When CeNiAlSi3 [Cmcm, No. 63] is calculated with OFR2 (remark: doubtful: it includes the strain energy of another functional's geometry), the energy of mixing from CeNiAl4 and CeNiSi4 in the Cmcm structure is -10.55 meV/atom.